Computed values

Formula  System  Theory  Minimum Hf–O bond length [Å]  d_max(Hf–O) [Å]  Hf–C(ads) bond length [Å]
hydroxylated monoclinic HfO₂(1̄11) surface (2.3 terminal OH/nm², 2.3 bridging OH/nm²)  surface Hf atom (bonded to 6 O, and to C of the adsorbate; 1.9 Å below the adsorbate-free surface's top heavy atom) beside intact adsorbed GaEt3, surface coverage 0.76 nm⁻²  r²SCAN+rVV10  2.01  2.24  2.90